First-principles data

WMo2Ru3 (space group P-6m2)
functional: r2SCAN
unit cell dimension a: 2.762 angstrom
lattice parameter c: 13.31 angstrom
density: 12.82 g/cc
mean nearest-neighbor separation: 2.726 angstrom

VAg₅ (space group #10)
functional: r2SCAN
unit cell dimension a: 4.158 angstrom
unit-cell parameter b: 4.068 angstrom
lattice parameter c: 6.447 angstrom
density: 9.495 g/cc
mean nearest-neighbor separation: 2.868 angstrom
β (conventional cell): 108.8 °